First-principles data

Si27C18O45H54 model of porous organosilicate glass (SiCOH) with two methyls for every three silicon atoms, reaction Si-CH3 + H2S → Si-SH + CH4 of one molecule with one Si-CH3 bond, at one 1.84 Å bond picked as typical, with the attacked Si bonded to O at 1.62, O at 1.62, O at 1.64 and C at 1.84 Å, and the leaving C to H at 1.09, H at 1.09, H at 1.10 and Si at 1.84 Å at angles of 111°, 111° and 111° to the bond, with the molecule beside it, before it reacts by r2SCAN+rVV10 (remark: the glass is a bond-switching model) => distance from the attacked Si to the leaving C 1.84 Å, distance from the attacked Si to the molecule's S 4.29 Å, distance from the molecule's S to the transferred H 1.35 Å, distance from the leaving C to the transferred H 3.32 Å
hydrogenated amorphous SiC with 42 atomic percent hydrogen (simulated as Si40C44H60), reaction Si-C + H2S → Si-SH + H-C of one molecule with one Si-C bond, at one 1.9 Å bond picked for a low transition state, with the attacked Si bonded to 4 C, and the leaving C to 4 Si at angles of 86°, 121° and 122° to the bond, at the transition state by r2SCAN+rVV10 (remark: the glass is a bond-switching model) => distance from the attacked Si to the leaving C 2.28 Å, distance from the attacked Si to the molecule's S 2.66 Å, distance from the molecule's S to the transferred H 2.03 Å, distance from the leaving C to the transferred H 1.14 Å